DFT results

| crystal | symmetry | system | theory | result |
|---|---|---|---|---|
| InSbSe2 | P4/mmm | - | DFT-r2SCAN | formation energy -0.29 eV per atom |
| KUCuS3 | Cmcm | [001] axis strained by +1.5%, remaining dimensions unchanged | PBEsol+SOC | density of states within about 0.4 eV of the Fermi level 0.848 states/eV per atom; largest spin moment on one atom 1.637 μB; largest orbital moment on one atom, in size 2.283 μB |